DD-PBE0 on HSE06 geometries gives interstitial Mo in monoclinic HfO2 in P21/c (charge +3, spin 1/2, about C1 symmetry) a total net spin on hafnium atoms of 0.06 electrons, a total net spin on molybdenum atoms of 0.70 electrons and a total net spin on oxygen atoms of 0.24 electrons. r2SCAN on HSE06 geometries gives $\mathrm{Ti_{Hf}}$ in HZO (HfZrO$_4$) in #7 (polar orthorhombic phase, alternating Hf/Zr (001) layers, charge state +1, S = 1/2, approximately C1 symmetry) (remark: a lower, rearranged state exists) a total net spin on hafnium atoms of -0.01 electrons, a total net spin on oxygen atoms of 1.06 electrons, a total net spin on titanium atoms of -0.03 electrons and a total net spin on zirconium atoms of -0.01 electrons.